First-principles data

| Compound | Symmetry | Theory | Remark | Result |
|---|---|---|---|---|
| monoclinic Ag₂CdSnTe₂Se₂ | C2 | r²SCAN | - | r2SCAN-calculated ε_inf 10.73 |
| triclinic Y₁₆Ru₁₅SbO₄₈ | P-1 | r²SCAN | the magnetic order is undecided | largest local moment 0.57 μB; spontaneous magnetization 0.16 T; Fermi-level spin polarization magnitude 100 %; energy by which FM order is favored over the best competing order 2 meV per magnetic atom |
| orthorhombic BaCdS₂ | Pnma | HISS | - | theoretical bandgap energy Eg from HISS 3.26 eV; theoretical difference between the lowest direct and fundamental band gaps (E_dir − Eg) in HISS 0.00 eV |
| 2H-CuAlO2 | P63/mmc | r2SCAN+rVV10 | - | electron effective mass for density of states calculations 0.88 m0; m*_DOS,h 26.00 m0; smallest vertical gap to the next band up among states near the conduction band edge 1.30 eV; minimum directional electron effective mass 0.40 m0; heaviest principal electron mass 1.37 m0; abs(Ec↑ − Ec↓) 0.00 eV |